We ran PET-OMAD-S (machine-learned potential) on Sc3ZnGa2 in P4/mmm and found that its volume is 18.0 Å³ per atom.
We ran DFT (PBEsol) on V₂Ti₂CN in Pm, #6 (remark: doubtful: it relaxed to a cell whose proportions differ from the given one's by over 8%; without LO-TO splitting) and found that its top optical phonon is 716 cm⁻¹.
When Al₈As₅Sb₃ in R3m, #160 is calculated with PET-OMAD-S (machine-learned potential), the bulk modulus is 60 GPa.
When In4Al2NAs5 in Pm is calculated with MACE-MPA-0 (machine-learned potential), the volume is 24.7 Å³ per atom.
We ran r2SCAN meta-GGA on rutile germania and found that its energy relative to the Pa-3 structure is -237.6 meV/atom.
We ran r²SCAN+D3(BJ) on VMoSSe₃ in P3m1, #156 and found that its volume is 19.7 Å³ per atom.
When HfRuFeGe in F4̄3m, #216 is calculated with SevenNet-0 (machine-learned potential), the volume is 14.4 Å³ per atom.
We ran GAM on TiNbRu₂ in C2/m, #12 and found that its volume is 15.3 Å³ per atom.